Calculated properties

When Ca$_{2}$Au$_{3}$InAl$_{4}$ (P$\bar{4}$m2) is calculated with hybrid DFT (HSE06), the density of states within about 0.4 eV of the Fermi energy is 0.356 states/eV per atom.